First-principles data

PBEsol on rescaled r²SCAN geometries run on added oxygen atom in amorphous Ru72B28, before zero-point correction, for one supercell, atom in its lowest-energy position 2.02 Å, 2.06 Å, 2.08 Å and 2.24 Å from four nearby Ru atoms (remark: not checked against measurements; a most stable site has a host atom moved to another place, and a lower one may have been missed; a learned potential made the glass) finished: solution energy per atom at the most stable site relative to triplet O2 gas = -0.87 eV
r2SCAN meta-GGA run on added sulfur atom in amorphous Ti42Si8N50, averaged over supercells, no ZPE correction (remark: not checked against measurements; the glass itself settled at a site, which makes this unsure; a most stable site has a host atom moved to another place, and a lower one may have been missed; a cell of the glass isn't fully settled; a site's energy may be too low, if the glass itself settled; a learned potential made the glass) finished: solution energy per atom at the most stable site relative to triplet S2 gas = -2.79 eV
RPBE on rescaled r²SCAN geometries run on added chlorine atom in amorphous W2C, averaged over supercells, no ZPE correction (remark: not checked against measurements; a most stable site has a host atom moved to another place, and a lower one may have been missed; a site's energy may be too low, if the glass itself settled; a learned potential made the glass) finished: lowest site solution energy per atom referenced to gaseous Cl2 = 1.99 eV
PBEsol on rescaled r²SCAN geometries run on added fluorine atom in amorphous Ru72B28, one supercell, lowest-energy site, Ru at 2.16, 2.23, 2.31, 2.37 and 2.58 Å, without ZPE (remark: not checked against measurements; a most stable site has a host atom moved to another place, and a lower one may have been missed; a learned potential made the glass) finished: lowest site solution energy per atom referenced to gaseous F2 = 0.08 eV
PBEsol on rescaled r²SCAN geometries run on added fluorine atom in amorphous Al60Ti40, before zero-point correction, for one supercell, atom in its lowest-energy position 2.05 Å, 2.05 Å, 2.08 Å and 2.12 Å from four nearby Ti atoms (remark: not checked against measurements; a learned potential made the glass) finished: lowest site solution energy per atom referenced to gaseous F2 = -3.49 eV
RPBE on rescaled r²SCAN geometries run on added chlorine atom in amorphous TaC, averaged over supercells, no ZPE correction (remark: not checked against measurements; the glass itself settled at a site, which makes this unsure; a cell of the glass isn't fully settled; a most stable site has a host atom moved to another place, and a lower one may have been missed; a site's energy may be too low, if the glass itself settled; a learned potential made the glass) finished: lowest site solution energy per atom referenced to gaseous Cl2 = -0.11 eV
r2SCAN meta-GGA run on added carbon atom in amorphous Ta75Si25, one supercell, lowest-energy site, neighbors Ta 2.15, Ta 2.16, Ta 2.17, Ta 2.18, Ta 2.28, Ta 2.36 Å, no zero-point energy (remark: not checked against measurements; the glass itself settled at a site, which makes this unsure; a most stable site has a host atom moved to another place, and a lower one may have been missed; a learned potential made the glass) finished: heat of solution per atom at the most favorable site, relative to diamond = -1.94 eV
RPBE on rescaled r²SCAN geometries run on added fluorine atom in amorphous W64B20N16, 1 cell, minimum-energy site, neighbor distances d(W) = 2.12, 2.25, 2.39 Å, excl. ZPE (remark: not checked against measurements; a site's energy may be too low, if the glass itself settled; a most stable site has a host atom moved to another place, and a lower one may have been missed; a learned potential made the glass) finished: lowest site solution energy per atom referenced to gaseous F2 = -2.69 eV
PBEsol on rescaled r²SCAN geometries run on added helium atom in amorphous Ti42Si8N50, in one cell, at the most stable site, with nearby atoms N 2.40, N 2.48, N 2.53, N 2.60, N 2.65, Ti 2.66, Ti 2.89, Ti 3.03, Ti 3.18, Ti 3.19, Ti 3.20, Ti 3.26 Å away, without zero-point energy (remark: not checked against measurements; a cell of the glass isn't fully settled; a learned potential made the glass) finished: lowest solution energy per atom vs. He gas = 0.43 eV
RPBE on rescaled r²SCAN geometries run on added chlorine atom in amorphous Ru70Ta30, in one cell, at the most stable site, with nearby atoms Ru 2.34, Ru 2.38, Ta 2.46, Ta 2.49, Ru 2.84 Å away, without zero-point energy (remark: not checked against measurements; a learned potential made the glass) finished: lowest site solution energy per atom referenced to gaseous Cl2 = 0.94 eV
r2SCAN meta-GGA run on an extra N atom in amorphous Ru72B28, in one cell, at the most stable site, with nearby atoms Ru 1.95, Ru 1.97, Ru 1.98, Ru 1.98, Ru 2.49 Å away, without zero-point energy (remark: not checked against measurements; a learned potential made the glass) finished: lowest site solution energy per atom referenced to gaseous N2 = 0.36 eV
PBEsol on rescaled r²SCAN geometries run on added carbon atom in amorphous Ta50N32O18, one supercell, lowest-energy site, neighbors Ta 2.13, Ta 2.17, Ta 2.17, Ta 2.18, Ta 2.38, Ta 2.41 Å, no zero-point energy (remark: not checked against measurements; a most stable site has a host atom moved to another place, and a lower one may have been missed; a learned potential made the glass) finished: heat of solution per atom at the most favorable site, relative to diamond = -0.52 eV
PBEsol on rescaled r²SCAN geometries run on added nitrogen atom in amorphous W2C, one supercell, lowest-energy site, W at 1.99, 2.00, 2.01, 2.15 and 2.22 Å, without ZPE (remark: not checked against measurements; a most stable site has a host atom moved to another place, and a lower one may have been missed; a learned potential made the glass) finished: lowest site solution energy per atom referenced to gaseous N2 = -0.93 eV
r2SCAN meta-GGA run on added oxygen atom in amorphous Ti35Si22N43, in one cell, at the most stable site, with nearby atoms Si 1.63, Ti 2.02, Ti 2.14 Å away, without zero-point energy (remark: not checked against measurements; a most stable site has a host atom moved to another place, and a lower one may have been missed; a learned potential made the glass) finished: solution energy per atom at the most stable site relative to triplet O2 gas = -4.55 eV
r2SCAN meta-GGA run on added oxygen atom in amorphous NbN, averaged over supercells, no ZPE correction (remark: not checked against measurements; a most stable site has a host atom moved to another place, and a lower one may have been missed; a cell of the glass isn't fully settled; a learned potential made the glass) finished: solution energy per atom at the most stable site relative to triplet O2 gas = -4.21 eV
RPBE on rescaled r²SCAN geometries run on added argon atom in amorphous WN, in one cell, at the most stable site, with nearby atoms W 2.54, N 2.59, N 2.62, N 2.64, N 2.68, W 2.90, W 2.92, W 3.15, W 3.19 Å away, without zero-point energy (remark: not checked against measurements; a most stable site has a host atom moved to another place, and a lower one may have been missed; a learned potential made the glass) finished: lowest solution energy per atom vs. Ar gas = 5.13 eV